According to optB88-vdW, TiMo3 (Fm-3m, No. 225) (at 5 GPa) has a bulk modulus of 242 GPa.
At the DFT (LDA) level, MgIrLi2 (F-43m, No. 216) shows a bulk modulus of 81 GPa.
At the PET-OMAD-S (machine-learned potential) level, Zr4AuHgC2 (P-6m2, No. 187) shows a bulk modulus of 125 GPa.
At the MACE-MPA-0 (machine-learned potential) level, InAlB2Sb4 (I-42m) (remark: doubtful: it relaxed to a cell whose proportions differ from the given one's by over 8%) shows a bulk modulus of 62 GPa.
At the PET-OMAD-S (machine-learned potential) level, KLiTlAs (R3m, No. 160) shows a bulk modulus of 21 GPa.
According to PET-OMAD-S (machine-learned potential), CsCuAs (C2/m, No. 12) has a bulk modulus of 24 GPa.
According to MACE-MPA-0+D3(BJ) (machine-learned potential), LiZrCoSi (F-43m) (on the lattice of LiZrIrSi) has a bulk modulus of 84 GPa.
According to DFT-PBEsol, BaCa3Mg4P4H4 (I4mm, No. 107) has a bulk modulus of 45 GPa.
According to PET-OMat-S (machine-learned potential), MnZnCu2Te4 (P-42m, No. 111) (remark: not the ground state) has a bulk modulus of 22 GPa.
According to SevenNet-l3i5 (machine-learned potential), Mg3Zn4Te7 (Cm) (on the lattice of Cd3Zn4Te7) has a bulk modulus of 36 GPa.
According to DFT-PBEsol, InAsS4 (I-4) has a bulk modulus of 18 GPa.
According to DFT (r2SCAN), Mn3Se4 (Fd-3m, No. 227) has a bulk modulus of 60 GPa.